Computed values

We ran phonons alone in PBEsol, at 300 K on ZrTc (space group Pm-3m) and found that its mean free path of electrons at 300 K is 9.2 nm.
When Sc5N4S (space group R-3m) is calculated with phonons alone in PBEsol, at 300 K, the mean free path of electrons at 300 K is 10.0 nm.
We ran phonons alone in PBEsol, at 300 K on NiZnSb (space group F-43m) and found that its mean free path of electrons at 300 K is 13.2 nm.
We ran phonons alone in PBEsol, at 300 K on strontium copper hydride (SrCuH3) (space group Pm-3m) and found that its mean free path of electrons at 300 K is 11.9 nm.
We ran phonons alone in PBEsol, at 300 K on intermetallic Mg5In (space group P-3m1) and found that its mean free path of electrons at 300 K is 18.0 nm.
When calcium ruthenium phosphide (CaRu2P2) (space group I4/mmm) is calculated with phonons alone in PBEsol, at 300 K, the mean free path of electrons at 300 K is 11.7 nm.
We ran phonons alone in r2SCAN, at 300 K on Po1 Th1 (space group Pm-3m) and found that its mean free path of electrons at 300 K is 24.6 nm.
We ran phonons alone in PBEsol, at 300 K on BaZn2GeSi (space group I4mm) and found that its mean free path of electrons at 300 K is 10.9 nm.